MgSiO3 (amorphous), one Ne atom, at one cell's bottleneck, in a ring of 3 Mg, 3 Si and 6 O atoms, centred 1.6 Å from the nearest atom of the undisturbed glass, closest contact Ne to Mg 2.13 Å
functional: r²SCAN+rVV10
remark: a learned potential made the glass
hop distance over the barrier: 6.1 Å
maximum net displacement of a glass atom in the jump over the barrier: 0.3 Å
ETS − E(shallower site) for that single hop at coarser settings: 1.12 eV
ΔE‡ for that one hop from the deeper to the shallower site (coarser settings): 2.00 eV

amorphous WO3, one Ar atom, at one cell's bottleneck, centred 2.92 Å from the nearest atom of the undisturbed glass, closest contact Ar to O 2.99 Å
functional: r²SCAN+rVV10
remark: a learned potential made the glass; its cells are open ones, with large voids
hop distance over the barrier: 4.6 Å
maximum net displacement of a glass atom in the jump over the barrier: 0.0 Å
ETS − E(shallower site) for that single hop at coarser settings: 0.10 eV
ΔE‡ for that one hop from the deeper to the shallower site (coarser settings): 0.12 eV

amorphous Zr2Al2O7, one triplet O2 molecule, at one cell's bottleneck, in a ring of 3 Al, 3 Zr and 6 O atoms, centred 0.66 Å from the nearest atom of the undisturbed glass, closest contact O to Zr 2.18 Å
functional: r²SCAN+rVV10
remark: a learned potential made the glass; bonds of the glass change; the search can miss sites where the gas takes an electron or reacts; for the intact gas, which may also react with the glass
hop distance over the barrier: 1.8 Å
maximum net displacement of a glass atom in the jump over the barrier: 0.6 Å
ETS − E(shallower site) for that single hop at coarser settings: 0.53 eV
ΔE‡ for that one hop from the deeper to the shallower site (coarser settings): 0.53 eV

As2Se3 (amorphous), one Ar atom, single-cell bottleneck, center-to-nearest-atom distance 2.2 Å in the pristine glass, closest approach 2.95 Å between Ar and As
functional: r²SCAN+rVV10
remark: a learned potential made the glass; the top is approximate, as no saddle converged
hop distance over the barrier: 4.9 Å
maximum net displacement of a glass atom in the jump over the barrier: 2.3 Å
ETS − E(shallower site) for that single hop at coarser settings: 0.12 eV
ΔE‡ for that one hop from the deeper to the shallower site (coarser settings): 0.88 eV